Calculated properties

* diamond cubic Si in Fd-3m, C on Si's site next to Sn on Si's site, in its lowest form at each charge: r2SCAN minimum principal component of the elastic dipole tensor for q = 0 (positive = expansive) -8.1 eV, intermediate principal elastic dipole component, charge 0 (sign convention: positive = expansive) -8.1 eV, P$_{1}$ in the 0 charge state (elastic dipole principal values ordered P$_{1}$ ≥ P$_{2}$ ≥ P$_{3}$, positive for dilatation of the crystal) -6.0 eV